Task: estimate the r2SCAN on r2SCAN+rVV10 geometries result for a surface Pd atom (bonded to 9 Pd, and to N of the adsorbate; 0.1 Å above the adsorbate-free surface's top heavy atom; one of 2 alike) beside the adsorbed product of the step NH3 → NH2* + H* (NH3 dissociates at a bond to H) on Pd(111) (clean surface) (adsorbate coverage of 0.95 per nm²) (remark: the product may have lower forms).
Answer: ground-state QTAIM charge of Pd 0.15 e, final-state partial charge on Pd from Bader analysis, including the charge of the core hole 0.28 e and spread of initial-state Pd 3d5/2 binding-energy shifts over like sites (maximum minus minimum) 0.07 eV